Computed values

| compound | symmetry | system | functional | dissolution energy of copper [eV] | Cu solution enthalpy at saturation [eV] | ΔV_rel(Cu) [Å^3] | solution enthalpy difference (at saturation minus from the element) [eV] |
|---|---|---|---|---|---|---|---|
| Si4Ti5 | P4_12_12 | dilute solid solution of copper | DFT (r2SCAN) | 0.80 | 0.92 | -4.3 | 0.12 |
| Ti2TaC3 | Pnma | dilute Cu solute | DFT (r2SCAN) | 2.09 | 2.09 | 8.4 | 0.00 |
| HfMo6Ta5 | Immm | dilute solid solution of copper | DFT (r2SCAN) | 0.16 | 0.98 | -2.3 | 0.83 |
| C2Hf4Si | Cmcm | dilute solid solution of copper | DFT (r2SCAN) | -0.05 | 0.08 | -0.2 | 0.13 |
| Hf3ZrN2 | C2/m | dilute Cu solute | DFT (r2SCAN) | 1.89 | 2.43 | 10.8 | 0.54 |
| D03 Ta3W | - | dilute solid solution of copper | DFT (r2SCAN) | 0.65 | 0.65 | -4.9 | 0.00 |
| N6TiZr5 | C2/m | dilute solid solution of copper | DFT (r2SCAN) | 0.92 | 0.92 | 2.2 | 0.00 |
| Hf5N5Zr | C2/m | dilute solid solution of copper | DFT (r2SCAN) | 2.50 | 2.72 | 12.6 | 0.21 |
| CSiV3 | Cmcm | dilute solid solution of copper | DFT (r2SCAN) | 0.35 | 0.35 | 0.5 | 0.00 |
| Zr5Si4 | P41212 | dilute Cu solute | DFT (r2SCAN) | 0.85 | 1.04 | 0.8 | 0.19 |
| Co7Fe | Fm-3m | dilute solid solution of copper | DFT (r2SCAN) | 0.30 | 0.30 | -0.4 | 0.00 |
| Co3Ir7 | C2/m | dilute solid solution of copper | DFT (r2SCAN) | 0.33 | 0.33 | -2.3 | 0.00 |